α′-gallium(III) sulfide (space group No. 9), (010)-oriented surface, 9.6 Å thick film | DFT-PBE | ionization potential 5.97 eV
monoclinic ordered Hf0.5Zr0.5O2 (space group No. 12), freestanding sheet, thickness 1 layer | PBE+D3(BJ) | cleavage energy 0.34 J/m²
ThCr2Si2-type BaRu2As2 (space group I4/mmm), (101) surface, 11.9 Å film | DFT-PBEsol (remark: doubtful: it includes the strain energy of another functional's geometry) | surface energy 1.48 J/m²
orthorhombic Hg2S4SeZn3 (space group No. 44), (010)-oriented surface, 7.9 Å thick film | r2SCAN+D4 | ionization potential 5.53 eV
tetragonal CoNiSi4 (space group No. 123) | DFT-PBEsol | density of states within about 0.2 eV of the Fermi level 0.185 states/eV per atom
W2Ge3 (space group I4/mmm) | PW91 | density of states within about 0.4 eV of the Fermi level 0.531 states/eV per atom
monoclinic Ge2N4Si (space group No. 6) | DFT (LDA) | lattice constant a 7.853 Å | lattice constant b 3.007 Å | lattice constant c 7.864 Å
trigonal Ga3Pt2 (space group No. 164), (0001)-oriented surface, 15.6 Å thick film | DFT-PBEsol | work function 4.39 eV
hexagonal barium disilicide (space group No. 191), (11-20)-oriented surface, 8.2 Å thick film | DFT-PBEsol | density of states within about 0.2 eV of the Fermi level 0.394 states/eV per atom
tetragonal CoHfNiSi2 (space group No. 119), (100)-oriented surface, 3.7 Å thick film | vdW-DF-cx | surface energy 2.59 J/m²
NiZn, (110) film, about 8 Å thick | DFT-PBEsol | work function 4.61 eV
tetragonal AuHg4P4Pt19 (space group No. 139) | DFT-r2SCAN | lattice constant a 7.893 Å | lattice constant c 14.37 Å